Calculated properties

Q: What does DFT-HSE06 give for Ge1 K1 N1 O1 (Pca21)?
A: The calculated minimum direct band gap is 4.47 eV.

Task: estimate the DFT-HSE06 result for B1 Ba1 Na1 O3 (C2/m).
Answer: calculated minimum direct band gap 5.53 eV